Calculations on AgAuCd2Bi2 (space group R3m) with PET-OMat-S (machine-learned potential) yield a ΔEf of 0.00 eV atom⁻¹.
Calculations on Mg3O2Te (space group P-3m1) with SevenNet-0 (machine-learned potential) (remark: doubtful: it relaxed to a cell whose proportions differ from the given one's by over 8%) yield a ΔEf of -1.70 eV atom⁻¹.
Calculations on GeCO4 (space group Cc) with LAK (remark: doubtful: it includes the strain energy of another functional's geometry) yield a ΔEf of -1.37 eV atom⁻¹.
With GGA-PBEsol, we obtain for Fe7Ni (space group C2/m) (remark: doubtful: it includes the strain energy of another functional's geometry) a ΔEf of 0.05 eV atom⁻¹.
With MACE-MPA-0 (machine-learned potential), we obtain for GaAlO3 (space group Cm) a ΔEf of -2.57 eV atom⁻¹.
Calculations on Na3MnTlIn (space group C2221) with GGA-PBE yield a ΔEf of 0.17 eV atom⁻¹.
Calculations on CoAgAl2 (space group P4/mmm) with GGA-PBE (remark: doubtful: it includes the strain energy of another functional's geometry) yield a ΔEf of -0.31 eV atom⁻¹.
With LDA, we obtain for ScGa2N3 (space group P3m1) a ΔEf of -1.18 eV atom⁻¹.
With GGA-PBEsol, we obtain for RbZr2PCl6 (space group P4/mmm) a ΔEf of -1.08 eV atom⁻¹.
Calculations on Pb6C5Ge (space group P3m1) with optB88-vdW yield a ΔEf of 1.34 eV atom⁻¹.
Calculations on Cu3AgCl4 (space group P-43m) with r²SCAN yield a ΔEf of -0.55 eV atom⁻¹.
Calculations on W3Mo3Co7 (space group R3m) with LDA yield a ΔEf of -0.12 eV atom⁻¹.
With GGA-PBEsol, we obtain for CoCu (space group R-3m) a ΔEf of 0.14 eV atom⁻¹.
With GGA-PBE, we obtain for PbLa2SnO6 (space group R3) a ΔEf of -2.39 eV atom⁻¹.
With GGA-PBE, we obtain for HfZr3V2 (space group Fd-3m) a ΔEf of 0.12 eV atom⁻¹.
With r²SCAN, we obtain for CoAl (space group P2/m) (remark: doubtful: it includes the strain energy of another functional's geometry) a ΔEf of -0.38 eV atom⁻¹. Experimentally, CoAl (Pm-3m) has a formation enthalpy of -110 kJ/mol.